{"compound": "gaseous NiCp", "system": "name: (cyclopentadienyl)nickel", "method": "ωB97X-D3(BJ)", "shortest center-to-ligand Ni-C distance [angstrom]": 2.134, "maximum Ni–C distance (central atom to ligand) [angstrom]": 2.162}
{"compound": "gaseous Ni(CO)3(NMe3)⁻", "system": "doublet, in loosely held pieces, anion of: tricarbonyl(trimethylamine)nickel", "method": "ωB97X-D3(BJ)", "shortest Ni–C distance [angstrom]": 1.770, "r(Ni-N) [angstrom]": 4.607}
{"compound": "gaseous Ni(CO)3(CNMe)⁺", "system": "doublet, cation of: tricarbonyl(methyl isocyanide)nickel", "method": "ωB97X-D3(BJ)", "shortest center-to-ligand Ni-C distance [angstrom]": 1.970, "maximum Ni–C distance (central atom to ligand) [angstrom]": 1.989, "min ∠C-Ni-C [°]": 100, "widest C–Ni–C angle [°]": 135}
{"compound": "gaseous Ni(EtCp)⁺", "system": "triplet, cation of: (ethylcyclopentadienyl)nickel", "method": "ωB97X-D3(BJ)", "remark": "a ground state's spin is unsure", "shortest center-to-ligand Ni-C distance [angstrom]": 2.137, "maximum Ni–C distance (central atom to ligand) [angstrom]": 2.151}
{"compound": "gaseous Ni(MeCp)⁻", "system": "triplet, anion of: (methylcyclopentadienyl)nickel", "method": "ωB97X-D3(BJ)", "remark": "a ground state's spin is unsure", "shortest center-to-ligand Ni-C distance [angstrom]": 2.262, "maximum Ni–C distance (central atom to ligand) [angstrom]": 2.289}